Li2BaCaSb2 (space group P-3m1) by PET-OMat-S (machine-learned potential) → volume 28.2 Å³/atom